Calculated properties

Pd<sub>3</sub>Cu<sub>2</sub> (space group P4/mmm) | EAM (force field) | elastic tensor component C<sub>44</sub>: 72.58 GPa | Poisson's ratio (Voigt–Reuss–Hill average): 0.372 | polycrystalline P-wave velocity: 4.469 km s⁻¹ | shear sound speed (polycrystalline): 2.015 km s⁻¹ | Debye temperature from elastic constants: 282.6 K
CsICl<sub>6</sub> (space group R-3m) | PET-OMat-S (machine-learned potential) | elastic tensor component C<sub>44</sub>: 1.70 GPa | Poisson's ratio (Voigt–Reuss–Hill average): 0.337 | polycrystalline P-wave velocity: 1.625 km s⁻¹ | shear sound speed (polycrystalline): 0.805 km s⁻¹ | Debye temperature from elastic constants: 81.05 K
FeCuSbAsO<sub>6</sub> (space group R3) | CHGNet 0.3.0 (machine-learned potential) | elastic tensor component C<sub>44</sub>: 29.18 GPa | frequency of the highest optical mode at Γ in the computed cell: 614.4 cm⁻¹ | Poisson's ratio (Voigt–Reuss–Hill average): 0.409 | polycrystalline P-wave velocity: 5.011 km s⁻¹ | shear sound speed (polycrystalline): 1.962 km s⁻¹ | Debye temperature from elastic constants: 288.2 K
Ca3Bi2Sb (space group P63/mcm) | DFT-PBEsol | elastic tensor component C<sub>44</sub>: 22.67 GPa | Poisson's ratio (Voigt–Reuss–Hill average): 0.331 | polycrystalline P-wave velocity: 3.181 km s⁻¹ | shear sound speed (polycrystalline): 1.599 km s⁻¹ | Debye temperature from elastic constants: 166.4 K
Rh4PtGa5 (space group P4/mmm) | MACE-MPA-0 (machine-learned potential) | elastic tensor component C<sub>44</sub>: 47.95 GPa | Poisson's ratio (Voigt–Reuss–Hill average): 0.416 | polycrystalline P-wave velocity: 4.514 km s⁻¹ | shear sound speed (polycrystalline): 1.715 km s⁻¹ | Debye temperature from elastic constants: 239.1 K
TiCoAl (space group P6<sub>3</sub>/mmc) | SevenNet-l3i5 (machine-learned potential) | elastic tensor component C<sub>44</sub>: 29.48 GPa | Poisson's ratio (Voigt–Reuss–Hill average): 0.385 | polycrystalline P-wave velocity: 6.388 km s⁻¹ | shear sound speed (polycrystalline): 2.758 km s⁻¹ | Debye temperature from elastic constants: 390.8 K
Fe<sub>4</sub>Pd<sub>4</sub>Ni<sub>5</sub> (space group I4/m) | PET-OMat-S (machine-learned potential) | elastic tensor component C<sub>44</sub>: 99.65 GPa | Poisson's ratio (Voigt–Reuss–Hill average): 0.337 | polycrystalline P-wave velocity: 5.146 km s⁻¹ | shear sound speed (polycrystalline): 2.549 km s⁻¹ | Debye temperature from elastic constants: 365.3 K
CsSrSb (space group P4/nmm) | optB88-vdW | elastic tensor component C<sub>44</sub>: 3.92 GPa | Poisson's ratio (Voigt–Reuss–Hill average): 0.312 | polycrystalline P-wave velocity: 2.579 km s⁻¹ | shear sound speed (polycrystalline): 1.349 km s⁻¹ | Debye temperature from elastic constants: 123.2 K
YTiIr<sub>2</sub>Al (space group I-4m2) | MACE-MPA-0 (machine-learned potential) | elastic tensor component C<sub>44</sub>: 32.08 GPa | Poisson's ratio (Voigt–Reuss–Hill average): 0.386 | polycrystalline P-wave velocity: 4.322 km s⁻¹ | shear sound speed (polycrystalline): 1.865 km s⁻¹ | Debye temperature from elastic constants: 236.6 K
Ti<sub>3</sub>TaRu<sub>2</sub> (space group P4/mmm) | SevenNet-l3i5 (machine-learned potential) | elastic tensor component C<sub>44</sub>: 37.16 GPa | Poisson's ratio (Voigt–Reuss–Hill average): 0.399 | polycrystalline P-wave velocity: 5.288 km s⁻¹ | shear sound speed (polycrystalline): 2.172 km s⁻¹ | Debye temperature from elastic constants: 292.5 K
KNaBeGeCl6 (space group R3) | DFT-PBEsol | elastic tensor component C<sub>44</sub>: 5.30 GPa | frequency of the highest optical mode at Γ in the computed cell: 714.1 cm⁻¹ | ΔH<sub>mix</sub> relative to K<sub>2</sub>BeGeCl<sub>6</sub> (R3) and Na<sub>2</sub>BeGeCl<sub>6</sub> (R3): 6.187 meV/atom | Poisson's ratio (Voigt–Reuss–Hill average): 0.349 | polycrystalline P-wave velocity: 2.957 km s⁻¹ | shear sound speed (polycrystalline): 1.424 km s⁻¹
Sr<sub>4</sub>Ir<sub>2</sub>O<sub>9</sub> (space group P-3m1) | MACE-MPA-0 (machine-learned potential) | elastic tensor component C<sub>44</sub>: 56.04 GPa | frequency of the highest optical mode at Γ in the computed cell: 768.6 cm⁻¹ | Poisson's ratio (Voigt–Reuss–Hill average): 0.286 | polycrystalline P-wave velocity: 4.816 km s⁻¹ | shear sound speed (polycrystalline): 2.638 km s⁻¹ | Debye temperature from elastic constants: 355.0 K